Computed values

With HSE06, we obtain for As on N's site next to P on N's site in wurtzite GaN (space group P63mc) (charge +1, spin 1/2, about C1 symmetry, nucleus: Ga with 3 N at 1.92 Å and 1 As at 2.35 Å, 2.35 Å from the atom with the most spin) a ⁶⁹Ga quadrupolar coupling constant CQ of 31.1 MHz, an asymmetry of the EFG tensor of 0.10, a local spin population from Voronoi analysis of 0.070 electrons, an integrated s spin density inside the atomic PAW sphere of 0.005 electrons, a p contribution to the site's PAW-sphere spin magnetisation of 0.037 electrons and a Nd↑ − Nd↓ in the atom's PAW sphere of 0.011 electrons.